Computed values

Within r2SCAN meta-GGA, Si-site Ge at the Si-core 90° partial (Shockley type, basal plane) in hexagonal SiC (P6₃mc) (4H polytype, Burgers vector 1/3⟨1-100⟩, line along ⟨11-20⟩, glide plane (0001), core structure: glide set, with the single-period reconstruction, one defect per 12.3 Å of line) is found to have a shortest interatomic distance to Ge at the core in charge state 0 of 1.93 Å, a Löwdin Q(Ge), core site, charge state 0 of 0.56 e, a distance from the dislocation core center to the most stable site, q = 0 of 1.3 Å and an excess Voronoi volume, in the undecorated dislocation core, of the lowest-energy site for defect charge 0 of 13.2 %.